Computed values

Q: What does r²SCAN give for Nd2PtGe3 (Pmm2)?
A: The ΔEf is -0.98 eV per atom.